At the LDA level, VPt2Al (Fm-3m) (on the lattice of VNi2Al) shows a magnetic moment per atom of 0.0 μB per atom.
According to r2SCAN, CGe2Pb5 (I-42m) has a formation energy from the elements of 0.6 eV per atom.